trigonal MoVS<sub>2</sub>Se<sub>2</sub> (P3m1) (at a pressure of 3 GPa) was studied in rVV10, where its density of states within about 0.2 eV of the Fermi level equals 0.298 states/eV per atom, its spin polarisation near the Fermi level equals -53.17 % and its largest spin moment on one atom equals 0.728 μB. orthorhombic MgTa<sub>2</sub>O<sub>6</sub> (Amm2) was studied in PBEsol (remark: without LO-TO splitting), where its highest zone-center phonon frequency equals 963 cm-1. monoclinic CoCuAl<sub>5</sub> (Cm) was studied in HSE06 (remark: doubtful: it includes the strain energy of another functional's geometry), where its formation energy equals -0.05 eV/atom. tetragonal Ag<sub>2</sub>ZnSiO<sub>4</sub> (I-42m) was studied in r2SCAN, where its lowest optical phonon at the zone centre (negative if imaginary) equals 23.64 cm⁻¹. Within PBEsol, rhombohedral Cd<sub>4</sub>ZnS<sub>4</sub>Se (R3m) (ε<sub>biax</sub> = +2.4% in the (0001) plane) (remark: doubtful) is found to have a static dielectric constant of 10.6. Within WC, tetragonal Ta<sub>6</sub>Zn<sub>2</sub>AlIn<sub>3</sub> (I4mm) is found to have a density of states within about 0.4 eV of the Fermi level of 0.436 states/eV per atom. orthorhombic W<sub>2</sub>RuNi (Pmm2) was studied in r2SCAN, where its lattice constant a equals 2.753 Å, its lattice constant b equals 4.336 Å, its lattice constant c equals 4.680 Å, its density equals 15.68 g/cm³, its mean distance to the nearest neighbour equals 2.654 Å and its shortest distance from W to its first shell of neighbours equals 2.646 Å. Within AM05, NiAs-type BaO (P63/mmc) (-2% biaxial strain in the (10-10) plane) is found to have an energy relative to the unstrained cell of 7.149 meV/atom and a mean in-plane stress, positive in tension of -2.882 GPa. Within N12-SX, Ba2IrH5 (I4mm) is found to have a volume of 16.3 Å³/atom. orthorhombic Mg<sub>4</sub>SeTe<sub>3</sub> (Cmmm) was studied in PBEsol, where its elastic Debye temperature equals 308.4 K. Within HSE06, body-centered cubic Ta (-1% axial strain in the [001] direction) is found to have a calculated band gap of 0.00 eV. In experiments on unstrained Ta (Im-3m), the band gap is 0 eV (a metal, no gap). Within LDA, rhombohedral Ga<sub>6</sub>NP<sub>4</sub>As (R3) is found to have a volume of 18.4 Å³/atom. orthorhombic MnBi<sub>2</sub> (Pnnm) was studied in HSE06 (remark: not the ground state; doubtful: it relaxed to a cell whose proportions differ from the given one's by over 8%), where its calculated band gap equals 0.00 eV. triclinic PCl<sub>3</sub> (P-1) was studied in rVV10, where its bulk modulus equals 8 GPa. trigonal Nb<sub>4</sub>Ti<sub>3</sub>Mo<sub>2</sub> (P-3m1) (lattice fixed to that of Nb<sub>4</sub>W<sub>3</sub>Mo<sub>2</sub>) was studied in PBEsol, where its calculated band gap equals 0.00 eV. Within LDA, MoAg8 (I4/mmm) (remark: doubtful: the run may have ended in a false, metastable or unconverged electronic or spin state) is found to have a net magnetic moment of 0.00 μB/atom.